Computed values

Within HSEsol, the (100) surface of Sc5Sb4S (I4/mmm) (4.0 Å film) is found to have a workfunction of 3.83 eV.
tetragonal UCoAs$_2$ (100) (P4/nmm) (7.8 Å film) was studied in PBEsol, where its workfunction equals 4.09 eV.
orthorhombic LaGa$_4$Al (110) (Cmcm) (4.3 Å film) was studied in SG4, where its workfunction equals 3.25 eV.
Within r2SCAN, hexagonal Hf$_2$ZrMo$_3$N$_6$ (10$\bar{1}$0) (P$\bar{6}$2m) (8.8 Å film) is found to have a workfunction of 4.13 eV.
Within PBEsol, tetragonal Sr$_2$MgAu (110) (P4/mmm) (13.4 Å film) is found to have a workfunction of 2.72 eV.
Within r2SCAN+SOC, the (110) surface of TiPtCuAl (F-43m) (10.8 Å film) is found to have a workfunction of 4.39 eV.
tetragonal Ag$_3$Cu$_7$ (101) (P4/mmm) (8.4 Å film) was studied in LDA, where its workfunction equals 4.74 eV.
A thin film exposing the (110) face of ThSe (about 10 Å thick, with Hf for the outermost Th) was studied in r2SCAN, where its workfunction equals 3.18 eV.